Computed values

[PBEsol + defect scattering theory] Ru2Al3 [No. 139], off-center N on the Ru site (remark: not checked against measurements): orientationally averaged specific residual resistivity (dilute limit) = 52.0 μΩ cm per at.%